Simulation summary

When zinc tetracyanonickelate (ZnNi(CN)4) (P42/mcm) is calculated with r2SCAN shifted to the HSE06 gap, the refractive index at long wavelengths is 1.64, the electronic permittivity is 2.68, the refractive index at 589 nm is 1.66, the birefringence at long wavelengths is 0.127, the birefringence at 589 nm is 0.134 and the Abbe number is 35.
We ran r2SCAN shifted to the HSE06 gap on the potassium thallium fluoride KTl3F6 (I4/m) and found that its refractive index at long wavelengths is 1.71, its electronic permittivity is 2.91, its refractive index at 589 nm is 1.74, its birefringence at long wavelengths is 0.009, its birefringence at 589 nm is 0.008 and its Abbe number is 30.
When BiSbTeO6 (P-31c) is calculated with r2SCAN shifted to the HSE06 gap, the refractive index at long wavelengths is 2.39, the electronic permittivity is 5.72, the refractive index at 589 nm is 2.58, the birefringence at long wavelengths is 0.089, the birefringence at 589 nm is 0.017 and the onset of direct absorption at 1 per μm is 2.39 eV.
When the lanthanum gadolinium hafnium oxide LaGdHf2O7 (Imma) is calculated with r2SCAN shifted to the HSE06 gap, the refractive index at long wavelengths is 2.01, the electronic permittivity is 4.02, the refractive index at 589 nm is 2.04, the birefringence at long wavelengths is 0.003, the birefringence at 589 nm is 0.003 and the Abbe number is 46.
We ran r2SCAN shifted to the HSE06 gap on the rubidium yttrium fluoride RbYF4 (Cmcm) and found that its refractive index at long wavelengths is 1.40, its electronic permittivity is 1.96, its refractive index at 589 nm is 1.41, its birefringence at long wavelengths is 0.023, its birefringence at 589 nm is 0.024 and its Abbe number is 94.
When EuYbH2I2 (P4mm) is calculated with r2SCAN+rVV10 shifted to the HSE06 gap, the refractive index at long wavelengths is 2.17, the electronic permittivity is 4.70, the refractive index at 589 nm is 2.30, the birefringence at long wavelengths is 0.052, the birefringence at 589 nm is 0.069 and the onset of direct absorption at 1 per μm is 2.79 eV.
When Cs2SiBrCl5 (I4mm) is calculated with r2SCAN+rVV10 shifted to the HSE06 gap, the refractive index at long wavelengths is 1.75, the electronic permittivity is 3.06, the refractive index at 589 nm is 1.77, the birefringence at long wavelengths is 0.018, the birefringence at 589 nm is 0.021 and the Abbe number is 43.
When the lanthanum bismuth telluride La3BiTe6 (Cmc21) is calculated with r2SCAN shifted to the HSE06 gap+SOC, the refractive index at long wavelengths is 3.30, the electronic permittivity is 10.9, the refractive index at 589 nm is 3.54, the birefringence at long wavelengths is 0.399, the birefringence at 589 nm is 0.091 and the onset of direct absorption at 1 per μm is 1.09 eV.
We ran r2SCAN shifted to the HSE06 gap+SOC on the sodium strontium bismuth antimonide Na3Sr3Bi2Sb (P-62m) and found that its refractive index at long wavelengths is 3.10, its electronic permittivity is 9.64, its refractive index at 589 nm is 4.01, its birefringence at long wavelengths is 0.054, its birefringence at 589 nm is 0.669 and its onset of direct absorption at 1 per μm is 0.95 eV.
When spiroffite-type Co2Te3O8 is calculated with r2SCAN+U shifted to the HSE06 gap, the refractive index at long wavelengths is 2.05, the electronic permittivity is 4.18, the refractive index at 589 nm is 2.11, the birefringence at long wavelengths is 0.124, the birefringence at 589 nm is 0.139 and the Abbe number is 24.
We ran r2SCAN+rVV10 shifted to the HSE06 gap on the potassium gold bromide KAuBr2 (R-3m) and found that its refractive index at long wavelengths is 1.66, its electronic permittivity is 2.74, its refractive index at 589 nm is 1.69, its birefringence at long wavelengths is 0.232, its birefringence at 589 nm is 0.253 and its Abbe number is 31.
When CsPaOS2 (P21/m) is calculated with r2SCAN+rVV10 shifted to the HSE06 gap, the refractive index at long wavelengths is 2.07, the electronic permittivity is 4.30, the refractive index at 589 nm is 2.17, the birefringence at long wavelengths is 0.238, the birefringence at 589 nm is 0.305 and the Abbe number is 14.
When the francium lithium neodymium oxide FrLiNd2O4 (Cmcm) is calculated with r2SCAN shifted to the HSE06 gap, the refractive index at long wavelengths is 1.95, the electronic permittivity is 3.81, the refractive index at 589 nm is 1.99, the birefringence at long wavelengths is 0.039, the birefringence at 589 nm is 0.043 and the Abbe number is 35.
When the thallium yttrium hafnium sulfide Tl3Y3HfS8 (R-3m) is calculated with r2SCAN+rVV10 shifted to the HSE06 gap, the refractive index at long wavelengths is 2.53, the electronic permittivity is 6.38, the refractive index at 589 nm is 2.72, the birefringence at long wavelengths is 0.069, the birefringence at 589 nm is 0.096 and the onset of direct absorption at 1 per μm is 2.81 eV.
We ran r2SCAN shifted to the HSE06 gap on the sodium platinum hydride Na2PtH4 (I4/mmm) and found that its refractive index at long wavelengths is 1.89, its electronic permittivity is 3.59, its refractive index at 589 nm is 1.97, its birefringence at long wavelengths is 0.003, its birefringence at 589 nm is 0.051 and its Abbe number is 14.
When Na2HAt (P4/nmm) is calculated with r2SCAN shifted to the HSE06 gap+SOC, the refractive index at long wavelengths is 1.93, the electronic permittivity is 3.73, the refractive index at 589 nm is 2.02, the birefringence at long wavelengths is 0.002, the birefringence at 589 nm is 0.008 and the Abbe number is 14.
We ran r2SCAN shifted to the HSE06 gap+SOC on KBiHgBr6 (P312) and found that its refractive index at long wavelengths is 2.06, its electronic permittivity is 4.23, its refractive index at 589 nm is 2.17, its birefringence at long wavelengths is 0.033, its birefringence at 589 nm is 0.044 and its Abbe number is 11.
We ran r2SCAN+rVV10 shifted to the HSE06 gap on TiTeSe4 (C2/m) and found that its refractive index at long wavelengths is 4.62, its electronic permittivity is 21.3, its refractive index at 589 nm is 2.83, its birefringence at long wavelengths is 2.026, its birefringence at 589 nm is 2.029 and its onset of direct absorption at 1 per μm is 0.72 eV.
When BaSrSi4O4N4 (P1) is calculated with r2SCAN shifted to the HSE06 gap, the refractive index at long wavelengths is 1.81, the electronic permittivity is 3.28, the refractive index at 589 nm is 1.83, the birefringence at long wavelengths is 0.029, the birefringence at 589 nm is 0.030 and the Abbe number is 54.
We ran r2SCAN+rVV10 shifted to the HSE06 gap on SrHfBr6 (C2/m) and found that its refractive index at long wavelengths is 1.92, its electronic permittivity is 3.67, its refractive index at 589 nm is 1.97, its birefringence at long wavelengths is 0.032, its birefringence at 589 nm is 0.039 and its Abbe number is 21.
When Sr3MgGeN4 (Pnna) is calculated with r2SCAN shifted to the HSE06 gap, the refractive index at long wavelengths is 2.25, the electronic permittivity is 5.06, the refractive index at 589 nm is 2.37, the birefringence at long wavelengths is 0.028, the birefringence at 589 nm is 0.027 and the onset of direct absorption at 1 per μm is 3.00 eV.
We ran r2SCAN shifted to the HSE06 gap on the magnesium tungsten oxide Mg3WO6 (Pa-3) and found that its refractive index at long wavelengths is 1.88, its electronic permittivity is 3.55, its refractive index at 589 nm is 1.93, its Abbe number is 30, its onset of direct absorption at 1 per μm is 5.24 eV and its calculated onset above band gap is 0.05 eV.
We ran r2SCAN shifted to the HSE06 gap on TlHPO3 (P21/c) and found that its refractive index at long wavelengths is 1.82, its electronic permittivity is 3.30, its refractive index at 589 nm is 1.85, its birefringence at long wavelengths is 0.019, its birefringence at 589 nm is 0.019 and its Abbe number is 31.
Experiment gives RbNH2SO3 (phase not stated) a size of the birefringence of 0.015 (at 589 nm). We ran r2SCAN shifted to the HSE06 gap on RbNH2SO3 (Pbca) and found that its refractive index at long wavelengths is 1.56, its electronic permittivity is 2.42, its refractive index at 589 nm is 1.57, its birefringence at long wavelengths is 0.013, its birefringence at 589 nm is 0.014 and its Abbe number is 80.
When SrPaCl6 (R-3) is calculated with r2SCAN+rVV10 shifted to the HSE06 gap, the refractive index at long wavelengths is 1.70, the electronic permittivity is 2.87, the refractive index at 589 nm is 1.72, the birefringence at long wavelengths is 0.002, the birefringence at 589 nm is 0.003 and the Abbe number is 45.
When TlH2Br3 (C2/c) is calculated with r2SCAN shifted to the HSE06 gap+SOC, the refractive index at long wavelengths is 2.04, the electronic permittivity is 4.16, the refractive index at 589 nm is 2.12, the birefringence at long wavelengths is 0.276, the birefringence at 589 nm is 0.308 and the Abbe number is 19.
When Tl4WO5 (I4/m) is calculated with r2SCAN shifted to the HSE06 gap, the refractive index at long wavelengths is 2.65, the electronic permittivity is 7.01, the refractive index at 589 nm is 2.89, the birefringence at long wavelengths is 0.004, the birefringence at 589 nm is 0.022 and the onset of direct absorption at 1 per μm is 2.79 eV.
We ran r2SCAN shifted to the HSE06 gap+SOC on Ba4BiPO (I4mm) and found that its refractive index at long wavelengths is 2.88, its electronic permittivity is 8.27, its refractive index at 589 nm is 3.39, its birefringence at long wavelengths is 0.085, its birefringence at 589 nm is 0.201 and its onset of direct absorption at 1 per μm is 0.83 eV.
We ran r2SCAN shifted to the HSE06 gap on the thallium scandium molybdenum oxide TlScMo2O8 (P-3m1) and found that its refractive index at long wavelengths is 1.94, its electronic permittivity is 3.77, its refractive index at 589 nm is 1.99, its birefringence at long wavelengths is 0.033, its birefringence at 589 nm is 0.031 and its Abbe number is 26.
We ran r2SCAN+rVV10 shifted to the HSE06 gap on C4H4Li2O6 (C2) and found that its refractive index at long wavelengths is 1.58, its electronic permittivity is 2.50, its refractive index at 589 nm is 1.59, its birefringence at long wavelengths is 0.188, its birefringence at 589 nm is 0.198 and its Abbe number is 60.
We ran r2SCAN+U+rVV10 shifted to the HSE06 gap on KCdNiCl6 (C2) and found that its refractive index at long wavelengths is 2.01, its electronic permittivity is 4.04, its refractive index at 589 nm is 1.73, its birefringence at long wavelengths is 0.447, its birefringence at 589 nm is 0.476 and its onset of direct absorption at 1 per μm is 1.53 eV.
When the cesium lithium cerium selenide Cs2Li2CeSe4 (C2/m) is calculated with r2SCAN+rVV10 shifted to the HSE06 gap, the refractive index at long wavelengths is 2.26, the electronic permittivity is 5.10, the refractive index at 589 nm is 2.60, the birefringence at long wavelengths is 0.155, the birefringence at 589 nm is 0.418 and the onset of direct absorption at 1 per μm is 2.15 eV.